First-principles data

LAK on r2SCAN geometries predicts that a Ga atom (bonded to 4 O; 3.74 Å from the defect) at an O vacancy (charge +2; the missing O was bonded to 3 In and 1 Ga; nearest metals In at 2.2 Å, Ga at 2.2 Å, In at 2.4 Å, In at 2.9 Å and Zn at 3.5 Å) in amorphous InGaZnO4 (remark: such values missed their lab check; a learned potential made the glass) has a quadrupole interaction constant C_Q of the ⁷¹Ga nucleus of 9.8 MHz.